Computed values

| compound | system | method | remark | ΔE_rxn (species adsorbed separately) [eV] |
|---|---|---|---|---|
| reaction cyclo[CH(SiH)CHCHCHCH]* → cyclo[CH(Si)CHCHCHCH]* + H* on Ni/Si-terminated NiSi(010) (axes b < a < c) | - | RPBE//rev-vdW-DF2 | not checked against measurements | 0.06 |
| the reaction CH3CH2I* → C2H5* + I* on Rh(111) precovered with 3.0 PF3 per nm² | 1.01 nm² cell | RPBE//rev-vdW-DF2 | not checked against measurements | -1.00 |
| HCHO(ads) → CH2(ads) + O(ads) on Ru(0001) at a C2H5 precoverage of 5.9 nm⁻² | periodic surface cell of 1.02 square nanometres | optB88-vdW//rev-vdW-DF2 | not checked against measurements; the layer rearranges into a higher form than its reference, and a lower one may exist | -0.93 |
| SiFI2(a) → SiFI(a) + I(a) on CoSi2(110)-Co/Si | - | optB88-vdW//rev-vdW-DF2 | not checked against measurements | -0.13 |